Simulation summary

r²SCAN gives monoclinic LaPO (P2_1/m, no. 11) a density of 4.91 g/cm³, an energy above competing phases of 47 meV/atom, a cohesive energy of 5.90 eV/atom and a states at Fermi level of 0.04 per eV per atom.